Calculated properties

## Cl3 Hg1 I1 Li2 in P1
DFT-r2SCAN results
density: 3.777 g/cm3
average nearest-neighbor distance ⟨dNN⟩: 2.428 angstrom
lattice parameter a: 5.703 angstrom
b-axis length: 5.895 angstrom
c: 6.897 angstrom
mean distance between the lithium site and the 4 closest atoms: 2.482 angstrom

## KYSeTe in R3m
DFT-r2SCAN results
density: 4.306 g/cm3
average nearest-neighbor distance ⟨dNN⟩: 3.065 angstrom
lattice parameter a: 4.338 angstrom
c: 23.75 angstrom
mean distance between the potassium site and the 6 closest atoms: 3.410 angstrom

## C4 Hf2 Sn1 Ti1 in P3m1
DFT-r2SCAN results
density: 7.846 g/cm3
average nearest-neighbor distance ⟨dNN⟩: 2.107 angstrom
lattice parameter a: 3.575 angstrom
c: 10.93 angstrom
mean distance between the tin site and the 4 closest atoms: 2.210 angstrom

## Cu4 In1 Sc1 in F-43m, under uniaxial strain of +0.8% in the [001] direction
DFT-r2SCAN results
density: 7.943 g/cm3
average nearest-neighbor distance ⟨dNN⟩: 2.617 angstrom
shortest center-to-vertex distance in the In coordination polyhedron: 2.903 angstrom
d_max from In to its first coordination shell: 3.040 angstrom
mean transverse normal strain: -0.240 %

## Ca2CrO4 in I4/mmm
DFT-PBEsol results
density: 4.084 g/cm3
average nearest-neighbor distance ⟨dNN⟩: 1.983 angstrom
lattice parameter a: 3.664 angstrom
c: 11.88 angstrom
mean distance between the calcium site and the 9 closest atoms: 2.530 angstrom

## Bi3SbTe4Br4 in Cm
r²SCAN+D3(BJ) results
density: 6.124 g/cm3
average nearest-neighbor distance ⟨dNN⟩: 2.992 angstrom
lattice parameter a: 14.51 angstrom
b-axis length: 8.521 angstrom
c: 8.323 angstrom
conventional unit-cell parameter β: 123.7 °

## ordered Sn0.75Ge0.25Se in Cm
r²SCAN+rVV10 results
density: 4.940 g/cm3
average nearest-neighbor distance ⟨dNN⟩: 2.653 angstrom
lattice parameter a: 16.05 angstrom
b-axis length: 3.825 angstrom
c: 11.41 angstrom
conventional unit-cell parameter β: 134.4 °

## Ba3 Ge1 N1 in Pm-3m
DFT-r2SCAN results
density: 5.119 g/cm3
average nearest-neighbor distance ⟨dNN⟩: 2.950 angstrom
lattice parameter a: 5.449 angstrom
mean distance between the germanium site and the 12 closest atoms: 3.853 angstrom

## In4P3N in R3m
DFT-r2SCAN results
density: 5.090 g/cm3
average nearest-neighbor distance ⟨dNN⟩: 2.408 angstrom
lattice parameter a: 4.022 angstrom
c: 39.56 angstrom
mean distance between the nitrogen site and the 4 closest atoms: 2.331 angstrom

## NaGaGeSe3S in P1
DFT-r2SCAN results
density: 3.821 g/cm3
average nearest-neighbor distance ⟨dNN⟩: 2.369 angstrom
lattice parameter a: 6.302 angstrom
b-axis length: 6.343 angstrom
c: 6.447 angstrom
avg. distance from S to its 2 NNs: 2.257 angstrom

## Ba2 In2 O5 in P2_1/c
DFT-HSE06 results
density: 4.715 g/cm3
average nearest-neighbor distance ⟨dNN⟩: 2.141 angstrom
lattice parameter a: 9.348 angstrom
b-axis length: 7.226 angstrom
c: 6.345 angstrom
conventional unit-cell parameter β: 106.2 °

## C2 Ti3 in R3m
DFT-PBEsol results
density: 4.710 g/cm3
average nearest-neighbor distance ⟨dNN⟩: 2.080 angstrom
lattice parameter a: 3.064 angstrom
c: 21.80 angstrom
mean distance between the Ti site and its first-shell neighbors: 2.120 angstrom

## Heusler FeCo2Ga, (001) plane strained biaxially by +0.8%
DFT-r2SCAN results
density: 8.801 g/cm3
average nearest-neighbor distance ⟨dNN⟩: 2.462 angstrom
shortest center-to-vertex distance in the Co coordination polyhedron: 2.462 angstrom
d_max from Co to its first coordination shell: 2.462 angstrom
perpendicular strain ε⊥ along the (001) normal: -0.865 %

## O8 Ti1 Zn6 in Fm-3m
DFT-r2SCAN results
density: 6.091 g/cm3
average nearest-neighbor distance ⟨dNN⟩: 2.054 angstrom
lattice parameter a: 8.525 angstrom
mean distance between the zinc site and the 6 closest atoms: 2.135 angstrom

## ordered Sn0.2Si0.8 in R-3m
DFT-r2SCAN results
density: 3.361 g/cm3
average nearest-neighbor distance ⟨dNN⟩: 2.398 angstrom
lattice parameter a: 4.004 angstrom
c: 49.31 angstrom
mean distance between the tin site and the 4 closest atoms: 2.539 angstrom

## Sr3SeTe2 in P-3m1
DFT-r2SCAN results
density: 4.667 g/cm3
average nearest-neighbor distance ⟨dNN⟩: 3.263 angstrom
lattice parameter a: 4.639 angstrom
c: 11.40 angstrom
mean distance between the strontium site and the 6 closest atoms: 3.285 angstrom

## Mn2 Ni3 Y1 in P6/mmm
DFT-r2SCAN results
density: 6.999 g/cm3
average nearest-neighbor distance ⟨dNN⟩: 2.533 angstrom
lattice parameter a: 5.138 angstrom
c: 3.891 angstrom
mean distance between the manganese site and the 6 closest atoms: 2.446 angstrom

## F6 V1 Zn1 in R-3m
DFT-r2SCAN results
density: 4.444 g/cm3
average nearest-neighbor distance ⟨dNN⟩: 1.895 angstrom
lattice parameter a: 6.595 angstrom
c: 6.853 angstrom
mean distance between the zinc site and the 12 closest atoms: 2.550 angstrom

## Co1 Rh4 in I4/m
DFT-r2SCAN results
density: 11.72 g/cm3
average nearest-neighbor distance ⟨dNN⟩: 2.631 angstrom
lattice parameter a: 5.934 angstrom
c: 3.787 angstrom
mean distance between the cobalt site and the 12 closest atoms: 2.655 angstrom

## As3 Ga2 In2 Sb1 in Cm
DFT-r2SCAN results
density: 5.499 g/cm3
average nearest-neighbor distance ⟨dNN⟩: 2.528 angstrom
lattice parameter a: 14.00 angstrom
b-axis length: 4.245 angstrom
c: 7.379 angstrom
conventional unit-cell parameter β: 99.68 °

## Al1 As3 B1 In1 in Pmn2_1
DFT-r2SCAN results
density: 4.949 g/cm3
average nearest-neighbor distance ⟨dNN⟩: 2.279 angstrom
lattice parameter a: 3.877 angstrom
b-axis length: 11.87 angstrom
c: 5.505 angstrom
mean distance between the As site and its first-shell neighbors: 2.328 angstrom

## In1 O4 Zn3 in I-42m
DFT-r2SCAN results
density: 5.969 g/cm3
average nearest-neighbor distance ⟨dNN⟩: 2.022 angstrom
lattice parameter a: 4.711 angstrom
c: 9.402 angstrom
mean distance between the indium site and the 4 closest atoms: 2.136 angstrom

## Al2 Bi3 Ga3 P2 in R3m
DFT-r2SCAN results
density: 5.870 g/cm3
average nearest-neighbor distance ⟨dNN⟩: 2.518 angstrom
lattice parameter a: 4.225 angstrom
c: 52.25 angstrom
mean distance between the bismuth site and the 4 closest atoms: 2.679 angstrom

## As1 Cd1 N1 U1 in R-3m
DFT-PBEsol results
density: 9.839 g/cm3
average nearest-neighbor distance ⟨dNN⟩: 2.450 angstrom
lattice parameter a: 3.862 angstrom
c: 34.45 angstrom
mean distance between the uranium site and the 4 closest atoms: 2.269 angstrom